We ran LAK on r2SCAN geometries on a Zn atom (bonded to 4 O at 1.94 to 2.10 Å) (the higher in coupling of 2 such) in low-density non-crystalline InGaZnO<sub>4</sub> (mass density 5.24 g/cm³) (defect-free, quenched sample 6) (remark: such values missed their lab check; a learned potential made the glass) and found that its ⁶⁷Zn quadrupolar coupling constant C_Q is 27.0 MHz.